DFT results

With r²SCAN, we obtain for ordered CsK0.5Na1.5H2F (C2, no. 5) a volume per atom of 20.2 Å^3/atom.
With TASK, we obtain for Pb3SnTe4 (R-3m, no. 166) (remark: doubtful) a me* of 0.17 mₑ.